Calculated properties

a-InGaZnO4 cooled at a rate of 270 × 10¹² K/s, Zn atom (bonded to 4 O at 1.91 to 2.08 Å), sample 5, generated by quenching, no defect introduced
functional: LAK on r²SCAN geometries
remark: such values missed their lab check; a learned potential made the glass
quadrupole coupling C_Q of ⁶⁷Zn: -17.6 MHz

wurtzite Al0.67Sc0.33N co-doped with Ca (2.08% of cation sites) and Si (2.08% of cation sites), unstressed, disorder represented by a single Al30Sc16SiCaN48 quasirandom cell
functional: r²SCAN+rVV10
effective coordination number of Al: 4.0
mean bond length of Al: 1.909 Å
effective coordination number of Sc: 4.0
mean bond length of Sc: 2.074 Å
effective coordination number of Ca: 3.9
mean bond length of Ca: 2.249 Å

amorphous In-Zn-O with In:Zn = 1:1, O atom (bonded to 2 In and 3 Zn at 1.97 to 2.37 Å), sample 4, generated by quenching, no defect introduced
functional: DFT (r2SCAN)
remark: such values missed their lab check; a learned potential made the glass
quadrupole coupling C_Q of ¹⁷O: -1.66 MHz
field-gradient asymmetry η: 0.42

W (110), bare, reaction MoCl5 → MoCl4* + Cl* at a full inhibitor layer of 1-hexene (bound by BuCHCH2 → C6H11* + ½ H2; 3.4 per nm²), 1.48 nm² surface unit cell, gas-phase pressure of 10 Pa
functional: transition-state theory on r²SCAN+rVV10
remark: not checked against measurements; from a constrained structure, not a true saddle; other bonds change too; the inhibitors move aside, over an unknown barrier; the rate leaves out the wait in a deeper state, so may be far too fast; the top may be a constrained point on the way into the layer; with estimated vibrations
log10 of the reverse rate constant in s⁻¹ (400 °C): -4.0